First-principles data

| Formula | Space group | Method | Result |
|---|---|---|---|
| rhombohedral NpTh3N6 | R-3 | DFT (r2SCAN) | m_e* in the ab plane 6.8 mₑ; conduction-band effective mass along c 6.2 mₑ |
| Li2GeTeO6 | R3 | DFT (r2SCAN) | m_e* in the ab plane 0.50 mₑ; conduction-band effective mass along c 0.76 mₑ |
| orthorhombic TaCuK2Se4 | Fddd | r²SCAN+rVV10 | effective electron mass in the a direction 0.99 mₑ; electron effective mass along the b axis 2.0 mₑ; conduction-band effective mass along c 11 mₑ |
| monoclinic RbN2H6I | C2/c | r²SCAN+rVV10 | electron effective mass at 2° from the c axis 0.36 mₑ; electron effective mass along the b axis 0.41 mₑ; m_e* (2° from a*) 0.43 mₑ |
| triclinic C18H14O4 | P-1 | r²SCAN+rVV10 | m_e* at 2° from a 1.6 mₑ; electron effective mass at 3° from the normal to the ac plane 15 mₑ |
| tetragonal SnCoK2O4 | I-4 | r²SCAN+U | m_e* in the ab plane 0.43 mₑ; conduction-band effective mass along c 0.36 mₑ |
| rhombohedral U3LiRb3S8 | R-3m | r²SCAN+rVV10 | m_e* in the ab plane 3.0 mₑ |
| monoclinic TcNa3Br7 | Cm | r²SCAN+rVV10 | electron effective mass along the b axis 8.0 mₑ; m_e* (5° from a*) 8.8 mₑ; electron effective mass at 5° from the c axis 11 mₑ |